crystal, space group, system, method, remark, result
monoclinic hafnium dioxide, P2_1/c, +3% [010]/[001] shear strain, DFT-PBEsol, doubtful, hole effective mass (harmonic mean over directions) 2.665 m_e
hexagonal Zr3Pd2PtIn3 intermetallic, P-62m, -, hybrid DFT (HSE06), -, electronic density of states near the Fermi level (within about 0.2 eV) 0.275 states/eV per atom
alpha-niobium(IV) oxide, -, -, r²SCAN+D3(BJ), -, hole effective mass (harmonic mean over directions) 3.161 m_e
hexagonal CeNiAl intermetallic, P-62m, fixed CeNiCd cell, hybrid DFT (HSE06), "doubtful: the average over energy may be far from the value at the Fermi level itself, and can even change the other way", electronic density of states near the Fermi level (within about 0.2 eV) 0.556 states/eV per atom
tetragonal PtAgIr6 intermetallic, P4/mmm, -, optB88-vdW, -, E_f 0.27 eV/atom
ScAl6GaN8, P3m1, -, DFT-PBEsol, -, computed band gap 2.77 eV
cubic zirconium silver fluoride ZrAgF6, Fm-3m, -, r²SCAN-L, -, mean atomic volume 18.7 Å^3/atom
cubic NbRu2Zn intermetallic, Fm-3m, fixed WRu2Zn cell, DFT (r2SCAN), -, "mean nearest-neighbor separation 2.632 Å; ⟨dNN⟩ (Nb site, 8-fold coordination) 2.632 Å"
tetragonal SrAgAsS4, I-4, -, SevenNet-0 (machine-learned potential), -, elastic stiffness constant C11 34.09 GPa; elastic stiffness constant C12 15.31 GPa; elastic stiffness constant C13 16.86 GPa; elastic stiffness constant C33 17.47 GPa; elastic stiffness constant C44 -9.06 GPa
CuF2, P42/mnm, -, DFT (r2SCAN), -, computed band gap 0.00 eV
monoclinic Ti4Co2AgIn4 intermetallic, P2/m, (001)-plane biaxial strain: +2.4%, DFT-PBEsol, -, mean atomic volume 17.6 Å^3/atom
alpha-uranium disilicide, -, -, DFT (r2SCAN), -, electronic density of states near the Fermi level (within about 0.2 eV) 1.504 states/eV per atom